First-principles data

- tetragonal CuTiZr (P4/nmm), Hf at the Ti position (Hf_Ti), 1/8 substitution: r2SCAN-L (remark: doubtful: it includes the strain energy of another functional's geometry) substitution energy E_sub -0.02 eV
- monoclinic ordered Hg0.4Zn0.6Se0.8Te0.2 (Cm), Al at the Hg position (Al_Hg) (site 2 of 2), 1/6 substitution: PBEsol+D3(BJ) (remark: doubtful: it includes the strain energy of another functional's geometry) substitution energy E_sub -0.84 eV
- trigonal HfN6NbTi4 (P3m1), Mn at the Ti position (Mn_Ti) (site 1 of 4), 1/16 substitution: MACE-MPA-0 (machine-learned potential) substitution energy E_sub 3.39 eV
- Cd4Zn2STe5 (Cm), Sb substituting for Te (site 1 of 5), 1 in 15: optB86b-vdW (remark: doubtful: it includes the strain energy of another functional's geometry) substitution energy E_sub 1.55 eV
- rock-salt zirconium carbide (Fm-3m), Cd at the Zr position (Cd_Zr), 1/16 substitution: DFT (PBEsol) substitution energy E_sub 6.74 eV
- chalcopyrite silver aluminum telluride, Gd at the Ag position (Gd_Ag), 1/10 substitution: SevenNet-l3i5 (machine-learned potential) substitution energy E_sub -1.49 eV
- tetragonal CrHf2N4Ti (I-4m2), Fe at the Cr position (Fe_Cr), 1/4 substitution: r2SCAN+rVV10 (remark: doubtful: it includes the strain energy of another functional's geometry) substitution energy E_sub 0.74 eV
- Ba5GaSi2 (Fmmm), La substituting for Ba (13-fold site), 1 in 20: r2SCAN+SOC (remark: doubtful: it includes the strain energy of another functional's geometry) substitution energy E_sub -0.23 eV
- cubic AgInZr6 (Pm-3), Ga at the In position (Ga_In), 1/4 substitution: r2SCAN meta-GGA substitution energy E_sub -0.23 eV
- rhombohedral antimony (R-3m), substitutional Ti atom (Ti_Sb), 1/32 substitution: r2SCAN meta-GGA substitution energy E_sub 0.90 eV
- L10 manganese aluminum, Ga at the Al position (Ga_Al), 1/16 substitution: r2SCAN meta-GGA substitution energy E_sub 0.21 eV
- Li5HF4 (R-3m), Zn substituting for Li (site 2 of 3), 1 in 20: SevenNet-0 (machine-learned potential) substitution energy E_sub 1.40 eV
- hexagonal YGaO3 (P63cm), P substituting for O (site 3 of 4), 1 in 18: HSE06 hybrid DFT substitution energy E_sub 7.36 eV
- triclinic Ba2Na2O2S4U (P-1), Cl at the O position (Cl_O), 1/6 substitution: vdW-DF2 (remark: doubtful: it includes the strain energy of another functional's geometry) substitution energy E_sub 2.08 eV
- TaVO5 (Pnma), As substituting for O (site 1 of 4), 1 in 20: DFT (PBEsol) substitution energy E_sub 6.53 eV
- OII-hafnium oxide, Cd at the Hf position (Cd_Hf), 1/8 substitution: HSE06 hybrid DFT (remark: doubtful: it includes the strain energy of another functional's geometry) substitution energy E_sub 11.71 eV
- cubic Cl6KV (F-43m), W at the vanadium position (W_V), 1/4 substitution: MACE-MPA-0 (machine-learned potential) substitution energy E_sub 0.17 eV
- monoclinic Hf2SSe5Ti (Cm), Br at the Se position (Br_Se) (site 5 of 5), 1/15 substitution: HSE06+D3(BJ) (remark: doubtful: it includes the strain energy of another functional's geometry) substitution energy E_sub -0.24 eV
- Nb2SC MAX phase (P63/mmc), Te substituting for S, 1 in 8: PET-OMAD-S (machine-learned potential) substitution energy E_sub 2.31 eV
- AsInS3, P at the As position (P_As) in a sheet, 1/4 substitution: r2SCAN meta-GGA substitution energy E_sub 0.24 eV
- YSc2InN4 (Pmmm), Ge substituting for In, 1 in 4: PET-OMat-S+D3(BJ) (machine-learned potential) substitution energy E_sub 0.57 eV
- tetragonal InNi2U2 (P4/mbm), Mg at the In position (Mg_In), 1/6 substitution: BEEF-vdW (remark: doubtful: it includes the strain energy of another functional's geometry) substitution energy E_sub 0.57 eV
- monoclinic ordered Hf0.75Ti0.25S2 (P2), Bi at the Hf position (Bi_Hf) (site 2 of 3), 1/6 substitution: r2SCAN meta-GGA substitution energy E_sub 5.12 eV
- scheelite-type SrMoO4 (I41/a), Ti substituting for Mo, 1 in 4: HSE06 hybrid DFT (remark: doubtful: it includes the strain energy of another functional's geometry) substitution energy E_sub 2.13 eV
- Cd2Zn3Se5 (I-4m2), Ga substituting for Zn (site 1 of 2), 1 in 9: DFT (PBEsol) (remark: doubtful: it relaxed to a cell whose proportions differ from the given one's by over 8%) substitution energy E_sub 1.17 eV
- trigonal CHfNZr (P3m1), O at the N position (O_N) (site 1 of 3), 1/9 substitution: r2SCAN meta-GGA substitution energy E_sub -1.38 eV
- gamma-magnesium orthogermanate, Be at the Mg position (Be_Mg), 1/8 substitution: MACE-MPA-0 (machine-learned potential) substitution energy E_sub 1.34 eV
- Hf2Ge (I4/mcm), Li substituting for Ge, 1 in 8: DFT (PBEsol) substitution energy E_sub 3.11 eV
- monoclinic TaTe4 (tantalum tetratelluride) (C2/c), Sc at the Ta position (Sc_Ta), 1/6 substitution: r2SCAN+SOC (remark: doubtful: it includes the strain energy of another functional's geometry) substitution energy E_sub -2.22 eV
- tetragonal ordered ZrIn0.5Al0.5 (P4/mmm), Zn at the Al position (Zn_Al), 1/8 substitution: DFT (PBEsol) substitution energy E_sub 0.44 eV
- trigonal SeSn3Te2 (P-3m1), P at the Se position (P_Se), 1/4 substitution: rMS-RPBEl (remark: doubtful: it includes the strain energy of another functional's geometry) substitution energy E_sub 0.90 eV
- monoclinic ordered WS1.75Te0.25 (Pm), P at the S position (P_S) (site 7 of 7), 1/28 substitution: HSE06+D3(BJ) (remark: doubtful: it includes the strain energy of another functional's geometry) substitution energy E_sub 2.13 eV